First-principles data

According to ωB97M-V//r²SCAN+rVV10, the reaction Zr* + 4 F* + 2 Hacnac(g) → Zr vacancy + ZrF2(acnac)2(g) + 2 HF(g) (acnac = 4-iminopent-2-en-2-olate) at a top Zr atom (originally bonded to 6 F) on (100) surface of β-ZrF4 (1.54 nm² cell) (remark: r2SCAN+rVV10 missed its lab check on which materials etch) has an overall reaction energy per atom removed of 3.30 eV. At the HSE06-D3(BJ)//r²SCAN+rVV10 level, the reaction Zr* + 4 F* + 4 SiI4(g) → Zr vacancy + ZrI4(g) + 4 SiFI3(g) at a top Zr atom (originally bonded to 6 F) on (-111) surface of β-ZrF4 (1.80 nm² cell) (remark: r2SCAN+rVV10 missed its lab check on which materials etch) shows an overall reaction energy per atom removed of 1.66 eV.